crystal & symmetry & system & theory & remark & result \\
\hline
H at the (11-22)[1-100] symmetric tilt grain boundary in hcp Ru & - & substituting for Ru 0.5 Å from the boundary plane, one solute atom per 0.95 nm² & r2SCAN & this method missed its lab check; the solute relaxes over 1 Å off that site & segregation energy relative to an interstitial site in bulk Ru (negative = favorable segregation) 1.86 eV \\
anatase TiO2 & I41/amd & Fe on Ti's site & HSE06 & a charge may not be stable; this method missed its lab check on levels & no-phonon line energy for electron trapping by the defect in charge state 0 2.59 eV; relaxation energy for electron capture in charge state 0 1.18 eV; ⟨ħω⟩ (e⁻ capture, initial q = 0) 79 meV; lower bound on the electron–phonon coupling strength (Huang–Rhys S) for electron capture at defect charge 0 14.9; classical barrier for electron capture by multiphonon emission at a center of charge 0 0.42 eV; vertical emission energy for radiative electron capture by the 0 state 1.41 eV \\
alpha-Al₂O₃ & - & carbon-on-aluminum substitution (C_{Al}), charge 0, C3 symmetry, local vibrational mode: the only one, 2-fold degenerate & r2SCAN & its lab check passed, but had no case like this & harmonic vibrational frequency 1063 cm^-1; harmonic vibrational wavenumber after ¹²C → ¹³C isotopic substitution of the defect's C 1034 cm^-1 \\
gas-phase ion-pair formation e⁻ + BMe2(StBu) → BMe(StBu)⁺ + CH3⁻ + e⁻ & - & - & ωB97M-V//ωB97X-D3(BJ) & not checked against measurements & thermochemical threshold E_th(0 K) 10.08 eV \\
MoCl5 adsorbed on bare NiAl(110) & - & coverage 1.08 per nm², intact & vdW-DF2 & - & d_min(Mo_ads-Ni_surf) 2.77 Å \\
β-Si₃N₄ & - & boron-on-nitrogen substitution (B_{N}), N site at Wyckoff position 2c (3-fold axis), charge state 0, relaxed geometry with off-site B & r2SCAN & - & smallest eigenvalue of the on-site force-constant matrix of B 9.8 eV/Å²; intermediate principal on-site spring constant k_mid of boron 30.0 eV/Å²; on-site force constant of B along the stiffest direction 30.0 eV/Å² \\
a-SiN:H with 20 at.% H (Si₄₄N₆₂H₂₆ model) & - & one triplet O2 molecule & r2SCAN+rVV10 & not checked against measurements; the glass is a bond-switching model; the search can miss sites where the gas takes an electron or reacts & energy of solution at the energetically preferred site (w.r.t. the free gas, negative means bound, median of 5 model cells) -0.07 eV; E_sol + ΔZPE (lowest-energy site, free-gas reference, negative if bound, median of 5 cells) -0.03 eV \\
gaseous Ir(MeCp)(cod)⁺ & - & doublet, cation of: (1,5-cyclooctadiene)(methylcyclopentadienyl)iridium & ωB97X-D3(BJ) & - & center-to-ligand d_min(Ir–C) 2.169 Å; longest Ir–C distance from the central atom to a ligand 2.260 Å; MeCp-Ir-cod angle 163 degrees \\
α-quartz SiO₂ & P3₂21, trigonal & arsenic interstitial (Asᵢ), optimal growth conditions for doping, As at 0 eV on a chemical-potential scale where the pure element is 0 & r2SCAN with HSE06 band edges & a lower state may be missing; not checked against measurements & E_form at the VBM (q = +1) 2.09 eV; E_form at the VBM (q = 0) 5.13 eV; E_form at the VBM (q = -1) 10.78 eV; E_form at the VBM (q = -2) 17.64 eV; defect formation energy E^f for a mid-gap Fermi level 5.13 eV \\
unsupported 8-cation-layer HfO₂ (100) slab cleaved from the tetragonal P42/nmc phase & - & Miller indices referred to a 3.6 × 3.6 × 5.2 Å cell, 3 HCl adsorbed per 37 Å² surface cell on each side & r2SCAN+rVV10 & not checked against measurements & mean Cl–cation distance for Cl atoms bonded to 1 cation at the surface 2.46 Å; ⟨q_Bader⟩ for surface Cl coordinated by 1 cation -0.66 e; ⟨M–Cl⟩ bond length of 3-coordinated surface Cl atoms 2.77 Å; average Bader charge of surface Cl_3c -0.70 e; ⟨M–O⟩ bond length of 3-coordinated surface O atoms 2.08 Å; average Bader charge of surface O_3c -1.30 e \\
the reaction CH3NH2* → CH2NH2* + H* on Al/Co-terminated CoAl(110) & - & - & rev-vdW-DF2 & - & breaking C-H bond distance at the TS 1.51 Å; imaginary frequency of the transition state (magnitude, rigid slab) 849 cm^-1; transition-state net Bader charge of the adsorbate -0.17 e; E_ZPE(TS) − E_ZPE(IS) -0.17 eV \\
O/TiN(111) (1 ML in bulk-continuation N sites, 1/3 of the O present as OH) & - & F atom (in F2N; bonded to N, and to Ti of the surface) of reacted NF3 (split into F2N (on Ti) and F (on Ti)), surface coverage 1.08 nm⁻² & r2SCAN on r2SCAN+rVV10 geometries & an idealized termination; other products may be lower & Bader charge on F in the ground state -0.40 e; Bader charge of F with the core hole (hole charge included) 0.07 e; core-hole-induced increase in the adsorbate's Bader electron count (overestimates CT) 0.76 \\
gas-phase ion-pair formation e⁻ + GaMe3(AsH3) → GaMe2(AsH3)⁺ + CH3⁻ + e⁻ & - & - & ωB97M-V//ωB97X-D3(BJ) & not checked against measurements & thermochemical threshold E_th(0 K) 8.46 eV \\
aqueous conversion of [Zr(OH)5(H2O)]⁻ (distorted octahedral, singlet) to [Zr(OH)5]⁻ (trigonal bipyramidal, singlet) & - & water in the balanced reaction taken as liquid & PBE0-D3(BJ)/SMD//B3LYP-D4 with no outer waters & not checked against measurements & standard Gibbs energy change at 25 °C -5.5 kJ/mol \\
hydrogen interstitial (H_i) in a-In-Ga-Zn-O with In:Ga:Zn = 1:2:1 & - & - & HISS & a learned potential made the glass; the activation energy is too high, to judge by measurements & standard deviation over samples of the long-range migration barrier from the deepest site, charge +1 0.15 eV \\
gas-phase ion-pair formation e⁻ + MoO2(NEtMe) → MoO(NEtMe)⁺ + O⁻ + e⁻ & - & - & r2SCAN-D4//ωB97X-D3(BJ) & not checked against measurements & thermochemical threshold E_th(0 K) 12.51 eV \\
the reaction MoCl2* → MoCl* + Cl* on Mo(110) precovered with 5.3 C per nm² & - & 1.12 nm² cell & RPBE//rev-vdW-DF2 & the surface itself rearranges; the layer has a lower arrangement that the search missed; the layer rearranges into a higher form than its reference, and a lower one may exist & intrinsic activation energy of the surface step, from the adsorbed reactant 0.02 eV \\
wurtzite AlN & P63mc & Si on N's site, charge 0, spin 1/2, about C1 symmetry, nucleus: Al with 3 N at 1.85 to 1.89 Å and 1 Si at 2.26 Å, 2.26 Å from the atom with the most spin & PBEsol on HSE06 geometries & - & e²qQ/h of ²⁷Al 4.66 MHz; local spin population from Voronoi analysis 0.100 electrons \\
c-Si & - & substitutional palladium (Pd_{Si}), charge -1, spin 1/2, about C1 symmetry, nucleus: Si with 4 Si at 2.34 to 2.36 Å, 3.88 Å from the atom with the most spin & r2SCAN on HSE06 geometries & not the lowest state that a search found; the ground state is unsure; rough, as it's sensitive to the k-mesh; the isotropic part lacks core polarization & ²⁹Si isotropic hyperfine coupling constant -28.7 MHz; anisotropic HF interaction constant b for ²⁹Si (defined by A∥ = a + 2b) -3.46 MHz \\
YAl3N4 & Cm & W on Al's site, an ordered alloy, on the 2a site with 4 N neighbours at a mean 1.96 Å & DD-RSH-CAM & - & highest stable charge state 3 e; lowest stable charge state -1 e \\
gas-phase reaction ZnCl2 + HF → ZnFCl + HCl & - & - & transition-state theory on ωB97M-V//PBE0-D3(BJ) & not checked against measurements; the saddle lies below the separated products; the barrier from the reactants' complex may be much higher & log10 of the pseudo-first-order rate constant in s⁻¹ at 100 Pa of co-reactant and 200 °C 0.2; log10 of the pseudo-first-order rate constant in s⁻¹ at 100 Pa of co-reactant and 300 °C 0.9; log10 of the pseudo-first-order rate constant in s⁻¹ at 100 Pa of co-reactant and 400 °C 1.4 \\
gas-phase reaction SiMe2(OMe)2 + NH3 → SiMe(NH2)(OMe)2 + CH4 & - & - & transition-state theory on r2SCAN-D4//PBE0-D3(BJ) & not checked against measurements; the barrier from the reactants' complex may be much higher & log10 of the pseudo-first-order rate constant in s⁻¹ at 100 Pa of co-reactant and 200 °C -19.0; log10 of the pseudo-first-order rate constant in s⁻¹ at 100 Pa of co-reactant and 300 °C -15.2; log10 of the pseudo-first-order rate constant in s⁻¹ at 100 Pa of co-reactant and 400 °C -12.6 \\
thermal atomic layer deposition of Ni₂Si by sequential exposure to Ni(PF₃)₄, SiH₄ and H₂ on the Ni-terminated (100) surface of δ-Ni₂Si (lattice parameters b < a < c) & - & doses: 10 Pa for 2 s then 100 Pa for 10 s then 100 Pa for 10 s, with 5 s purges & a mean-field microkinetic model on optB88-vdW//rev-vdW-DF2 (worse than guessing on published processes) & this model missed its lab check; growth from the precursor alone may be false; saturation is unsure, as dense layers rebuild the surface; unlimited, CVD-like growth from an endless supply of gas, off the film's composition & net growth per cycle (GPC) of Ni at 100 °C 0.91 atoms/nm²; net growth per cycle (GPC) of Si at 100 °C 1.8 atoms/nm²; net growth per cycle (GPC) of Ni at 200 °C 1.1 atoms/nm²; net growth per cycle (GPC) of Si at 200 °C 2.2 atoms/nm²; net growth per cycle (GPC) of Ni at 300 °C 1.0 atoms/nm²; net growth per cycle (GPC) of Si at 300 °C 2.0 atoms/nm² \\
solid Zr(C9H18NO)3(NMe2) (C9H18NO has SMILES CC(C)(C)N=C([O-])C(C)(C)C) & - & molecular crystal in P21/c with Z = 4 in the primitive cell, ordered approximant of a disordered structure & r2SCAN+rVV10//rev-vdW-DF2 & the same calculation in rev-vdW-DF2 missed its lab check on differences between like compounds & static energy of sublimation ΔE_sub, phonons and molecular vibrations excluded 163.4 kJ/mol; heat of sublimation at 298 K (approximated as static energy − 2RT) 158.4 kJ/mol \\